| Compound | Space group | Case | Functional | Shortest distance between the two Hf atoms [Å] |
|---|---|---|---|---|
| Hf-In-Bi compound HfIn<sub>7</sub>Bi<sub>8</sub> | C2 | dopants on mutually distant sites | PBEsol | 5.754 |
| hafnium zirconium gallium oxide (HfZr<sub>9</sub>Ga<sub>6</sub>O<sub>2</sub>) | P1 | dopants on mutually distant sites | r2SCAN | 5.312 |
| hafnium niobium carbide (Hf<sub>2</sub>Nb<sub>16</sub>C<sub>15</sub>) | C2/m | middle impurity pair | r2SCAN | 4.347 |